Simulation summary

Cu₂AgZn (P4mm); PET-MAD-S 1.6 (machine-learned potential); energy of formation: 0.00 eV per atom